First-principles data

We ran rev-vdW-DF2 on Al(CH3CH(CH2)CH3)3 adsorbed on Al-terminated θ-CuAl2(001) precovered with 7.1 Cl per nm² (1.83 nm² cell) (remark: the surface itself rearranges; it may split as it lands) and found that its longest Al-C bond length within the adsorbate is 2.02 Å and its longest C-C bond length within the adsorbate is 1.54 Å.